Simulation summary

Calculations on Hg2Mg4S5Te [P1, triclinic] with PET-OMAD-S (machine-learned potential) yield a bulk modulus of 52 GPa.
With SevenNet-0 (machine-learned potential), we obtain for BiFeNaO6Ti [R3, rhombohedral] a bulk modulus of 91 GPa.
With SevenNet-l3i5 (machine-learned potential), we obtain for InPdZr [P63/mmc, hexagonal] a bulk modulus of 112 GPa.
Calculations on scandium(III) phosphate (ScPO4) [P21/c, monoclinic] with DFT (PBEsol) yield a bulk modulus of 215 GPa.
With SG4, we obtain for ScZr2ZnN [P4/mmm] a bulk modulus of 141 GPa.
With DFT (PBEsol), we obtain for AsIn3NSb [P3m1, trigonal] a bulk modulus of 57 GPa.
Calculations on Al3As2CuSe2 [P-4m2, tetragonal] with MACE-MPA-0 (machine-learned potential) yield a bulk modulus of 70 GPa.
Calculations on CuNiP [F-43m] with WC yield a bulk modulus of 178 GPa.
Calculations on BiBrMgSe2 [C2/m, monoclinic] with DFT (PBEsol) yield a bulk modulus of 35 GPa.
Calculations on half-Heusler GeNiTi with PET-OMAD-S (machine-learned potential) yield a bulk modulus of 149 GPa.
With SevenNet-l3i5 (machine-learned potential), we obtain for Al3As2CuTe2 [P-4m2, tetragonal] a bulk modulus of 59 GPa.
Calculations on BaCdOSe [P63mc] with PET-OMAD-S+D3(BJ) (machine-learned potential) yield a bulk modulus of 54 GPa.